First-principles data

intermetallic La3CoBi (I4/mcm) was studied in WC, where its computed band gap equals 0.00 eV.

Within PBEsol, the (10-10) surface of Y3IrAu2In3 (P-62m) (19.8 Å film) is found to have a computed band gap of 0.00 eV.

calcium silver silicide (CaAg2Si2) (Fmmm) was studied in HSE06, where its computed band gap equals 0.00 eV.

Within HSE06, a thin (110)-oriented layer of intermetallic PdAl (thickness ≈ 10 Å, In substituted for the outermost Al) is found to have a computed band gap of 0.00 eV.

yttrium nitride (Y3N2) (R-3m) was studied in HSE06, where its computed band gap equals 0.00 eV.

BeNaKGeCl6 (R3) was studied in DD-r2SCANH, where its computed band gap equals 6.72 eV.

Within HSE06, Hf8B5C3 (I4/mmm) is found to have a computed band gap of 0.00 eV.

the intermetallic FeAuZn(101) surface (P4/nmm) (d_slab = 11.3 Å) was studied in HSE06, where its computed band gap equals 0.00 eV.